1. MnCr2MoO8 [Cmmm]: r²SCAN+U volume-normalized absorption cross section of a small nanosphere in water (400–700 nm) 10 μm²/μm³, volume-normalized absorption cross section of a small nanosphere in water (700–1350 nm) 3.8 μm²/μm³
2. MoRh₄Zr₅ [P4/mmm]: DFT (r2SCAN) volume-normalized absorption cross section of a small nanosphere in water (400–700 nm) 15 μm²/μm³, volume-normalized absorption cross section of a small nanosphere in water (700–1350 nm) 5.0 μm²/μm³
3. Ca2Ir12Si7 [P-6]: DFT (r2SCAN) volume-normalized absorption cross section of a small nanosphere in water (400–700 nm) 13 μm²/μm³, volume-normalized absorption cross section of a small nanosphere in water (700–1350 nm) 3.9 μm²/μm³
4. B₂Ni₃Zn [C2/m]: DFT (r2SCAN) volume-normalized absorption cross section of a small nanosphere in water (400–700 nm) 15 μm²/μm³, volume-normalized absorption cross section of a small nanosphere in water (700–1350 nm) 6.3 μm²/μm³
5. Ni₃Ta₂Zn [P6₃/mmc]: DFT (r2SCAN) volume-normalized absorption cross section of a small nanosphere in water (400–700 nm) 13 μm²/μm³, volume-normalized absorption cross section of a small nanosphere in water (700–1350 nm) 3.8 μm²/μm³
6. Bi₃Sr₄ [I4̄3d]: r²SCAN+rVV10 volume-normalized absorption cross section of a small nanosphere in water (400–700 nm) 8.4 μm²/μm³, volume-normalized absorption cross section of a small nanosphere in water (700–1350 nm) 8.6 μm²/μm³
7. B₂Rh₅Sc₂W [P4/mbm]: DFT (r2SCAN) volume-normalized absorption cross section of a small nanosphere in water (400–700 nm) 10 μm²/μm³, volume-normalized absorption cross section of a small nanosphere in water (700–1350 nm) 5.3 μm²/μm³
8. AlCuMg₂Pd₂Y₃ [Amm2]: DFT (r2SCAN) volume-normalized absorption cross section of a small nanosphere in water (400–700 nm) 22 μm²/μm³, volume-normalized absorption cross section of a small nanosphere in water (700–1350 nm) 6.1 μm²/μm³
9. AuCa₂Si [P2₁/m]: DFT (r2SCAN) volume-normalized absorption cross section of a small nanosphere in water (400–700 nm) 25 μm²/μm³, volume-normalized absorption cross section of a small nanosphere in water (700–1350 nm) 4.8 μm²/μm³
10. AuLa₂Pt₃Sb₄ [P4̄m2]: DFT (r2SCAN) volume-normalized absorption cross section of a small nanosphere in water (400–700 nm) 16 μm²/μm³, volume-normalized absorption cross section of a small nanosphere in water (700–1350 nm) 6.6 μm²/μm³
11. Sr2RhCu [R3m]: r²SCAN+rVV10 volume-normalized absorption cross section of a small nanosphere in water (400–700 nm) 26 μm²/μm³, volume-normalized absorption cross section of a small nanosphere in water (700–1350 nm) 11 μm²/μm³
12. CaMg4Sn2 [P42/mnm]: DFT (r2SCAN) volume-normalized absorption cross section of a small nanosphere in water (400–700 nm) 12 μm²/μm³, volume-normalized absorption cross section of a small nanosphere in water (700–1350 nm) 3.9 μm²/μm³
13. CaInPtSn [C2/m]: DFT (r2SCAN) volume-normalized absorption cross section of a small nanosphere in water (400–700 nm) 16 μm²/μm³, volume-normalized absorption cross section of a small nanosphere in water (700–1350 nm) 6.7 μm²/μm³
14. B₂CLa₂Ru₂ [C2/m]: DFT (r2SCAN) volume-normalized absorption cross section of a small nanosphere in water (400–700 nm) 13 μm²/μm³, volume-normalized absorption cross section of a small nanosphere in water (700–1350 nm) 5.7 μm²/μm³
15. Ba₃LaO₉Sb₂ [P3̄m1]: DFT (r2SCAN) volume-normalized absorption cross section of a small nanosphere in water (400–700 nm) 3.2 μm²/μm³, volume-normalized absorption cross section of a small nanosphere in water (700–1350 nm) 4.9 μm²/μm³
16. MoPt₂Rh [Pmm2]: DFT (r2SCAN) volume-normalized absorption cross section of a small nanosphere in water (400–700 nm) 6.6 μm²/μm³, volume-normalized absorption cross section of a small nanosphere in water (700–1350 nm) 2.5 μm²/μm³
17. Au₅CuGa₄ [C2/m]: DFT (r2SCAN) volume-normalized absorption cross section of a small nanosphere in water (400–700 nm) 14 μm²/μm³, volume-normalized absorption cross section of a small nanosphere in water (700–1350 nm) 2.6 μm²/μm³
18. BaAu2Bi2 [I4/mmm]: r²SCAN+rVV10 volume-normalized absorption cross section of a small nanosphere in water (400–700 nm) 20 μm²/μm³, volume-normalized absorption cross section of a small nanosphere in water (700–1350 nm) 5.2 μm²/μm³
19. Ag₃Ba₄Pd [Pmm2]: DFT (r2SCAN) volume-normalized absorption cross section of a small nanosphere in water (400–700 nm) 30 μm²/μm³, volume-normalized absorption cross section of a small nanosphere in water (700–1350 nm) 9.2 μm²/μm³
20. LaNiAuGe2 [I-4m2]: DFT (r2SCAN) volume-normalized absorption cross section of a small nanosphere in water (400–700 nm) 17 μm²/μm³, volume-normalized absorption cross section of a small nanosphere in water (700–1350 nm) 8.1 μm²/μm³
21. CaGe₂IrY [C2/m]: DFT (r2SCAN) volume-normalized absorption cross section of a small nanosphere in water (400–700 nm) 14 μm²/μm³, volume-normalized absorption cross section of a small nanosphere in water (700–1350 nm) 6.9 μm²/μm³
22. Ti2AgZn [P4/mmm]: DFT (r2SCAN) volume-normalized absorption cross section of a small nanosphere in water (400–700 nm) 17 μm²/μm³, volume-normalized absorption cross section of a small nanosphere in water (700–1350 nm) 6.8 μm²/μm³
23. Nb2RhGa3 [P63/mmc]: DFT (r2SCAN) volume-normalized absorption cross section of a small nanosphere in water (400–700 nm) 13 μm²/μm³, volume-normalized absorption cross section of a small nanosphere in water (700–1350 nm) 4.5 μm²/μm³
24. NpAm4O10 [I4/mmm]: DFT (r2SCAN) volume-normalized absorption cross section of a small nanosphere in water (400–700 nm) 8.6 μm²/μm³, volume-normalized absorption cross section of a small nanosphere in water (700–1350 nm) 21 μm²/μm³
25. Cu5ZnAl2 [I41/amd]: DFT (r2SCAN) volume-normalized absorption cross section of a small nanosphere in water (400–700 nm) 21 μm²/μm³, volume-normalized absorption cross section of a small nanosphere in water (700–1350 nm) 1.1 μm²/μm³
26. As₃La₂MgRh₄ [P4̄m2]: DFT (r2SCAN) volume-normalized absorption cross section of a small nanosphere in water (400–700 nm) 14 μm²/μm³, volume-normalized absorption cross section of a small nanosphere in water (700–1350 nm) 6.7 μm²/μm³
27. Nb3S4 [P63/m]: DFT (r2SCAN) volume-normalized absorption cross section of a small nanosphere in water (400–700 nm) 14 μm²/μm³, volume-normalized absorption cross section of a small nanosphere in water (700–1350 nm) 4.3 μm²/μm³
28. AlCuMgPt [F4̄3m]: DFT (r2SCAN) volume-normalized absorption cross section of a small nanosphere in water (400–700 nm) 24 μm²/μm³, volume-normalized absorption cross section of a small nanosphere in water (700–1350 nm) 1.8 μm²/μm³
29. Cu₃GaTe₄ [R3m]: r²SCAN+rVV10 volume-normalized absorption cross section of a small nanosphere in water (400–700 nm) 15 μm²/μm³, volume-normalized absorption cross section of a small nanosphere in water (700–1350 nm) 19 μm²/μm³
30. Pt₉SbTi₂ [P4/mmm]: DFT (r2SCAN) volume-normalized absorption cross section of a small nanosphere in water (400–700 nm) 6.9 μm²/μm³, volume-normalized absorption cross section of a small nanosphere in water (700–1350 nm) 3.1 μm²/μm³
31. GeHoTi [P4/nmm]: DFT (r2SCAN) volume-normalized absorption cross section of a small nanosphere in water (400–700 nm) 14 μm²/μm³, volume-normalized absorption cross section of a small nanosphere in water (700–1350 nm) 5.5 μm²/μm³
32. Sr3Mg7Ge4 [C2/m]: DFT (r2SCAN) volume-normalized absorption cross section of a small nanosphere in water (400–700 nm) 12 μm²/μm³, volume-normalized absorption cross section of a small nanosphere in water (700–1350 nm) 4.5 μm²/μm³